Calculations on Sr<sub>2</sub>YAgS<sub>4</sub> (space group P2/m, No. 10) (same cell size and shape as Sr<sub>2</sub>YAgSe<sub>4</sub>) with DFT (r2SCAN) (remark: without LO-TO splitting) yield an ω<sub>max</sub>(Γ) of 250 cm^-1.

Calculations on Ga4N2PAs (space group Pmm2) with DFT (r2SCAN) (remark: without LO-TO splitting) yield an ω<sub>max</sub>(Γ) of 535 cm^-1.